CoPt3Ni4 (space group Imm2), +2% biaxial strain in the (100) plane by GGA-PBEsol -> density of states within about 0.2 eV of the Fermi level 1.317 states/eV per atom, spin polarisation near the Fermi level -61.82 %, largest spin moment on one atom 1.925 μB, energy relative to the unstrained cell 7.838 meV/atom, mean in-plane stress, positive in tension 4.982 GPa